Calculated properties

Formula; Symmetry; Case; Theory; Remark; Result
amorphous Ga-Zn oxide (Ga:Zn = 1:5); -; "Zn atom (bonded to 5 O; 2.89 Å from the defect) at interstitial H (charge -1; as H on metal; nearest metals Zn at 1.6 Å, Zn at 1.7 Å, Zn at 2.7 Å, Zn at 2.9 Å and Zn at 3.0 Å)"; DFT (r2SCAN); "not checked against measurements; a learned potential made the glass; usually not the lowest form at this charge; includes a lasting rearrangement of the glass; without the cell's charged background, about 0.2 eV higher per unit of positive charge; with the core hole its sign may differ"; "initial-state Zn 1s binding-energy shift (relative to its element's mean in the defect-free film) 0.28 eV; initial-state Zn 1s binding-energy shift (relative to the same atom without the defect) 0.18 eV"
hexagonal titanium silicon carbide; P63/mmc; Ag incorporated on the Si sublattice; DFT (r2SCAN); not checked against measurements; solution energy (against bulk Ag and bulk Si) 1.58 eV